Computed values

amorphous In-Ga-Zn oxide (In:Ga:Zn = 1:3:2), O atom (neighbours Ga at 1.86 Å (which has 4 O), Ga at 1.90 Å (4 O), Zn at 2.08 Å (5 O); 2.82 Å from the defect) at an O vacancy holding one H (charge +1; as H on metal; the missing O was bonded to 2 Ga and 1 Zn; nearest metals Ga at 1.8 Å, Zn at 2.0 Å, Ga at 2.8 Å, Zn at 3.3 Å and Ga at 3.5 Å) by HSE06 ΔSCF on r²SCAN geometries (remark: not checked against measurements; a learned potential made the glass; includes a lasting rearrangement of the glass; without the cell's charged background, about 0.2 eV higher per unit of positive charge) => XPS chemical shift ΔEb of the O 1s level relative to its mean in the defect-free film 0.04 eV
fluorinated monoclinic HfO2(-111), with 18.3 F per nm², one impact of a neutral 25 eV Ar atom, incident along the normal, on a line that passes 1.88 Å from F 1.8 Å above the top and 1.18 Å from F 1.2 Å above the top, slab at 0 K, depths below the host's highest atom, negative above it by r²SCAN molecular dynamics (remark: the total energy wasn't well conserved; one trajectory, not a mean) => kinetic energy of the substrate at t = 37.9 fs 11.07 eV, kinetic energy of the substrate at t = 71.5 fs 10.04 eV, kinetic energy of the substrate at t = 130.7 fs 7.88 eV, kinetic energy of the substrate at t = 157.1 fs 8.39 eV, kinetic energy of the substrate at t = 184.1 fs 7.90 eV, kinetic energy of the substrate at t = 237.9 fs 9.03 eV
Hhfac adsorbed on Ir(100), Hhfac: hexafluoroacetylacetone (enol) by rev-vdW-DF2 (remark: this method missed its lab check) => Ead (negative = bound) -2.43 eV, formation energy referenced to gas-phase H₂O, CH₄, HF and H₂ 7.32 eV
polar o-ZrO₂ with 12.5% of the cations replaced by Ti, film orientation (111), biaxial strain +2%, one Zr₂₈Ti₄O₆₄ SQS, switching path: uniform, via tetragonal by r²SCAN+rVV10 (remark: the polar phase is strongly distorted) => transition-state cell volume normalised by the number of cation sites 34.00 Å^3, computed E_gap (at the transition state) 3.5 eV
rhombohedral Bi2Se3 (R-3m), interstitial Ta by DD-RSH-CAM (remark: this charge state isn't settled) => nearest-neighbour Ta–Se distance, charge state +5 2.58 Å, nearest-neighbour Ta–Se distance, charge state +4 2.59 Å, nearest-neighbour Ta–Se distance, charge state +3 2.62 Å
beta-gallia (C2/m), Nb at the Ga position (NbGa), 6-fold O-coordinated Ga site, mean distance 2.00 Å, total magnetic moment 0 μB for q = +2 and 1 μB for q = +1 by HSE06 (remark: such barriers missed their lab check, and real ones can be far lower) => Marcus electron-capture barrier, q = +2 0.00 eV
zinc-blende SiC (3C, F-43m) containing 7.6×10²⁰ O atoms/cm³ in place of 1.56% of the Si atoms, non-SOC calculation, ordered array of charge-neutral dopants, local symmetry C2v, undoped lattice constants from r2SCAN by LAK on r²SCAN geometries (remark: not checked against measurements; other states lie between the host-like edges) => computed dopant-induced band-gap change ΔEg between host-derived band edges 0.071 eV
Al(CH₃)₂ on RuAl(100), Al termination, precovered with 2.5 (EtCp) per nm², A = 1.61 nm² by optB88-vdW//rev-vdW-DF2 (remark: the same calculation in rev-vdW-DF2 missed its lab check on clean surfaces; the layer rearranges into a higher form than its reference, and a lower one may exist; an adsorbed state may be short-lived; the search may have missed a lower arrangement of the layer) => formation energy E_f with respect to solid aluminum and gaseous CH₄ and H₂ 1.21 eV
alpha-quartz germanium oxide (P3₁21), Si at the Ge position (SiGe), charge 0, C2 symmetry, local vibrational mode: the 5th highest of 10, in a phonon gap by r2SCAN (remark: its lab check passed, but had no case like this) => isotopic shift Δν in the harmonic approximation (³⁰Si relative to ²⁸Si at the Si atom of the defect) -7.7 cm⁻¹
bare CoSi2(111), ending in a Si-Co-Si trilayer, ordered monolayer of the amine C18H39N (R-NH2 → RNH2*, R = octadecyl), Γ = 4.1 molecules nm⁻², 2/cell by BEEF-vdW on rev-vdW-DF2 geometries (remark: not checked against measurements) => work function of the bare surface 5.37 eV
interstitial O atom in the vicinity of the a-Al₂O₃/a-InGa₃Zn₂O₈ interface, a-Al₂O₃ side, 3.6 Å from interface 1, nearest neighbors 1 Al and 1 O (q = +1), 4 Al (q = -2) by HISS (remark: one site in one model; shallow levels aren't counted) => stable charge state at the VBM of amorphous InGa₃Zn₂O₈ 1 e, thermodynamically stable charge state for EF at the a-InGa₃Zn₂O₈ CBM -2 e
amorphous InGaO_x (In/Ga = 3/1), In atom (with a share of the trapped electrons; neighbours O at 2.04, 2.10, 2.12, 2.24 and 2.37 Å; nearest metal Ga at 3.12 Å; 2.25 Å from the defect) at an O vacancy (charge 0; the missing O was bonded to 2 In and 2 Ga; nearest metals Ga at 1.7 Å, In at 2.3 Å, Ga at 2.4 Å, In at 2.5 Å and Ga at 3.5 Å) by r²SCAN ΔSCF (remark: not checked against measurements; a learned potential made the glass; the structure isn't a minimum in HSE06; it may ionize in a larger cell) => XPS chemical shift ΔEb of the In 3d level relative to its mean in the defect-free film -0.20 eV
amorphous In-Ga oxide (In:Ga = 1:2), O atom (bonded to 1 In and 2 Ga; 3.11 Å from the defect) at an O vacancy holding one H (charge +1; as H on metal; the missing O was bonded to 3 Ga; nearest metals Ga at 1.6 Å, Ga at 2.8 Å, Ga at 2.9 Å, In at 3.1 Å and Ga at 3.5 Å) by HSE06 on r²SCAN geometries (remark: such values missed their lab check; a learned potential made the glass) => ¹⁷O QCC (C_Q) 6.51 MHz
rhodium silicide (Pnma), vacancy-assisted W migration, substitutional on the Rh site, paired with a Rh vacancy, b < a < c setting by PBEsol on r²SCAN geometries (remark: the same calculation in r2SCAN missed its lab check; an upper bound) => activation energy of diffusion at a fixed vacancy concentration 2.53 eV
magnesia (Fm3̄m), Al–H complex (Al_Mg–Hᵢ), charge +1, spin 1/2, about Cs symmetry, nucleus: O with 1 H at 1.91 Å and 6 Mg at 2.06 to 2.18 Å, 1.91 Å from the atom with the most spin, mean of 2 alike by DD-PBE0 on HSE06 geometries (remark: this charge is never the stable one) => isotropic hyperfine parameter a for ¹⁷O -92.5 MHz, anisotropic part b of the ¹⁷O hyperfine interaction (A∥ = a_iso + 2b) -21.3 MHz, ¹⁷O CQ -0.60 MHz, atomic spin population (Voronoi partitioning) 0.125 electrons
amorphous In-Zn oxide (In:Zn = 2:1), O atom (bonded to 2 In and 2 Zn; 2.97 Å from the defect) at interstitial H (charge -1; as H on metal; nearest metals In at 1.8 Å, Zn at 2.2 Å, Zn at 2.5 Å, In at 2.7 Å and In at 3.0 Å) by r2SCAN (remark: such values missed their lab check; a learned potential made the glass; usually not the lowest form at this charge; includes a lasting rearrangement of the glass) => ¹⁷O QCC (C_Q) 1.20 MHz, η (EFG) 0.54
breaking by HF in the presence of H₃O⁺, in water, of the Si-Si bond of an edge SiH(OH)-Si on a ten-atom silicon cage capped with H (a (100)-face cluster model of silicon), 3 further explicit waters, etchant at 1 mol/L, its parts already together, a second alternative to the lowest path found, direct path with no adduct by LC-ωPBE-D3(BJ)/SMD//B3LYP-D4 (remark: this method missed its lab check) => Δ‡G at 25 °C (greatest increase from the reactants or any preceding local minimum) 126.9 kJ mol⁻¹
4H-SiC (P63mc) with O on 2.78% of the C sites (1.3×10²¹ cm⁻³), periodic array of neutral dopants, site beside 4 Si (quasi-cubic), at the undoped r2SCAN lattice, site symmetry m, no spin-orbit coupling by LAK on r²SCAN geometries (remark: not checked against measurements; another form is close in energy, and other methods may prefer it) => computed mean height above the valence band edge of the impurity band in the forbidden gap 1.28 eV, computed lower edge of the impurity band (IB) in the bandgap relative to EV 1.06 eV, computed in-gap impurity band maximum above the valence band edge 1.43 eV, degree of filling of the impurity band in the forbidden gap 100 %, O contribution to the impurity band in the band gap 19 %, total projected weight of the in-gap impurity states on O's neighbors 39 %
amorphous Ga-Zn oxide (Ga:Zn = 5:1), O atom (bonded to 3 Ga; 3.58 Å from the defect) at interstitial H (charge +1; as a hydroxyl; nearest metals Ga at 2.5 Å, Ga at 2.6 Å, Ga at 3.1 Å, Ga at 3.4 Å and Ga at 3.5 Å) by HSE06 on r²SCAN geometries (remark: such values missed their lab check; a learned potential made the glass) => ¹⁷O QCC (C_Q) 3.75 MHz
surface-fluorinated α-Al₂O₃(0001), 10.2 F nm⁻², ligand transfer F* + Si(CH3)3(NMe2) → NMe2* + SiF(CH3)3, which hands NMe2 to a top Al atom (originally bonded to 2 O and 2 F), cell area 1.37 nm² by r²SCAN+rVV10 (remark: not checked against measurements; the starting site has a lower form) => adsorption energy E_ads prior to reaction, with negative values for exothermic adsorption -1.66 eV, net reaction energy including product desorption, relative to the separated reactants -0.30 eV, E(adsorbed products) − E(separated reactants) -0.64 eV, E_des of the gaseous product 0.35 eV
AlEt3 adsorbed on bare GaN(10-10), coverage 1.01 per nm², reacted: split into AlC2H5 (on Ga and N) and 2 × C2H5 (on Ga), 2 Al-C bonds opened by rev-vdW-DF2//r²SCAN+rVV10 (remark: not checked against measurements; counts from the monomer, though the vapour can be largely dimers; other products may be lower) => adsorption energy of the reacted state relative to the gas-phase molecule (negative if exothermic) -3.47 eV
hydrogen ingress at the (101̄1) face of ruthenium, H adlayer of 15.1 atoms nm⁻² (10 per cell), least tightly bound atom moving from its most stable site on the surface into the most stable site in the top 2.15 Å, others staying on the surface, no tunneling by rev-vdW-DF2 + harmonic transition-state theory (remark: not checked against measurements; the saddle leads to a state with another adatom moved) => log₁₀(k/s⁻¹) at 200 °C -1.7, log₁₀(k/s⁻¹) at 300 °C 0.9, log₁₀(k/s⁻¹) at 400 °C 2.7
low-cristobalite SiO₂(101) carrying 4.9 single (Q³) SiOH groups per 100 Å², reaction Sn-O-H* + AlMe3 → Sn-O-AlMe2* + CH4 (next cycle's ligand exchange; following O-H* + SnCl4 → O-SnCl3* + HCl and then O-SnCl3* + H2O → O-SnCl2(OH)* + HCl and then O-SnCl2(OH)* + H2O → O-SnCl(OH)2* + HCl and then O-SnCl(OH)2* + H2O → O-Sn(OH)3* + HCl; the grafted Sn is bonded to one O and one OH of the surface), simulation cell of area 1.63 nm² by r²SCAN+rVV10 (remark: the starting surface has a lower form) => energy of the slab's highest occupied state with respect to vacuum prior to reaction -7.86 eV, E_LUMO of the slab vs. vacuum (before the step) -2.91 eV, surface-normal dipole of the simulation cell at the TS minus that of the surface before reaction (positive outwards) -0.18 e Å
amorphous SiO2 between TaN(001) electrodes with 4.0 more O per nm², N vacancy (4.4 Å into the electrode from the electrode's outer plane; nearest its centre are Ta at 1.9 Å, Ta at 1.9 Å and Ta at 2.0 Å) in a stack by PBEsol on r²SCAN geometries (remark: atoms' shifts narrowly missed their lab check; one small model of the interface) => defect-induced ΔEB(N 1s) (initial state, one atom 3.3 Å from the defect center, lower of 2 distinct values there) -0.05 eV, defect-induced N 1s XPS binding energy shift in the initial-state approximation, averaged over the 2 atoms forming the higher-valued of 2 sets located 3.3 Å from the center of the defect 0.08 eV